| Crystal | Symmetry | System | Method | Elastic constant C13 [GPa] | Elastic constant C33 [GPa] | Elastic constant C44 [GPa] | Energy relative to the unstrained cell [meV/atom] | Mean in-plane stress, positive in tension [GPa] | Poisson's ratio (Hill average) |
|---|---|---|---|---|---|---|---|---|---|
| ScInN2 | P-4m2 | -1% biaxial strain in the (001) plane | PBEsol | 125.3 | 180.6 | 59.04 | 1.305 | -1.337 | 0.366 |